At the B3LYP-D4/C-PCM level, the Si(GeH3)3-GeH3 cluster model of SiGe at the second transition state of H3PO4-mediated Si–Ge bond hydrolysis in water (3 further explicit waters, etchant at 1 mol/L, direct path with no adduct; at this point: 2 H transfers) shows a r(Si–Ge_leaving) of 4.234 Å and an imag. freq. (abs. value) of 809 1/cm.
At the B3LYP-D4/C-PCM level, the first transition structure for H3O⁺-assisted scission of the Si-Ge bond of SiH(GeH3)(OH)-GeH3, a molecular model of SiGe, by HF in water (3 further explicit waters, etchant at 1 mol/L, its parts already together, associative path; at this point: Si-F forms and 2 H transfers) shows a r(Si–Ge_leaving) of 2.391 Å, an imag. freq. (abs. value) of 169 1/cm, a length of the partially formed Si-F bond of 2.314 Å and an entering group–reaction centre–leaving group angle of 82 deg.
According to B3LYP-D4/C-PCM, the intermediate in the aqueous oxidation of the Si-Ge bond of SiH2-Ge on an edge of a ten-atom cage cut from silicon and capped with H, as on a (100) face, with Si elsewhere (a cluster model of SiGe) by HO2⁻ (3 further explicit waters, etchant at 1 mol/L, multistep oxidation; at this point: adduct) has a r(Si–Ge_leaving) of 2.877 Å, a new Si–O bond length of 1.783 Å and a new bond–leaving group bond angle of 178 deg.
According to B3LYP-D4/C-PCM, the first intermediate of hydrolysis of the Si-Ge bond of the SiGe cluster model Si(OH)3-Ge(GeH3)3 in water (3 further explicit waters, in pure water, associative path; at this point: adduct) has a r(Si–Ge_leaving) of 2.407 Å.